Calculated properties

Zr3Co2RuSb3 (I-4m2)
functional: r2SCAN meta-GGA
enthalpy of formation: -0.71 eV atom⁻¹

LiLa2Mg3 (P4332, #212)
functional: r2SCAN meta-GGA
enthalpy of formation: -0.09 eV atom⁻¹

rhombohedral antimony(III) iodide (R-3, #148)
functional: r2SCAN+D4
enthalpy of formation: -0.37 eV atom⁻¹
expt.: formation enthalpy -23 kcal/mol (BiI3 type, 298 K)

ZrFe2CP (Cmcm)
functional: r2SCAN meta-GGA
enthalpy of formation: -0.58 eV atom⁻¹

Th2Rh2Pb (C2/c, #15)
functional: r2SCAN meta-GGA
enthalpy of formation: -0.74 eV atom⁻¹

Li2Mg3F8 (C2/m, #12)
functional: r2SCAN meta-GGA
enthalpy of formation: -3.61 eV atom⁻¹

HgNbS2 (P-6m2, #187)
functional: DFT (PBE)
enthalpy of formation: -0.81 eV atom⁻¹

TaSiAs (P4/nmm, #129)
functional: r2SCAN+rVV10
enthalpy of formation: -0.57 eV atom⁻¹